DFT results

4H-silicon carbide (space group P6_3mc, #186), Zn substitutional on C, 4H polytype, hexagonal (h) C site, charge +1, 3 unpaired electrons, no free-carrier scattering, 1e20 defects/cm³, averaged over directions
functional: r2SCAN + T-matrix and Boltzmann transport
remark: this method missed its lab check on dopants that give free carriers; leaves out scattering by the defect's spin or reorientation
κ_lat at 300 K with the defects modeled as pure mass disorder: 215 W m⁻¹ K⁻¹